DFT results

| Formula | System | Method | Remark | Result |
|---|---|---|---|---|
| Y-doped zinc-blende Al₀.₈₃Sc₀.₁₇N (16.7% of cations replaced) | zero stress, one Al₃₂Sc₈Y₈N₄₈ special quasirandom structure (SQS) | HSE06 on r²SCAN+rVV10 geometries | this method missed its lab check | theoretical band gap (counting any defect levels) 3.81 eV |
| anatase cell of 8 TiO₂ units with 3 of its titanium atoms replaced by tin | single SQS, zero stress, space group P2 | DD-PBE0 on r²SCAN+rVV10 geometries | not checked against measurements | theoretical band gap 4.10 eV |
| Ga₀.₇₅Sc₀.₂₅N with 4.17% cation-site Lu doping in the layered-hexagonal (h-BN-type) phase, layers held planar | zero stress, one Ga₃₄Sc₁₂Lu₂N₄₈ special quasirandom structure (SQS) | HSE06 on r²SCAN+rVV10 geometries | this method missed its lab check | theoretical band gap (counting any defect levels) 2.67 eV |
| antipolar orthorhombic (Pbca) ZrO2 with Ba on 3.12% of the cation sites and compensating vacancies on 1.56% of the O sites | clamped to the polar phase's (001) plane at +3% biaxial strain, in its own lowest orientation, one quasi-random Zr31BaO63 cell | HSE06 on r²SCAN+rVV10 geometries | not checked against measurements | theoretical band gap (counting any defect levels) 5.23 eV |